{"formula": "vanadium disilicide", "sg": "Fm3̄m, no. 225", "xc": "RPA@r2SCAN", "relative total energy (P6422 phase taken as zero) [meV atom⁻¹]": 746.8}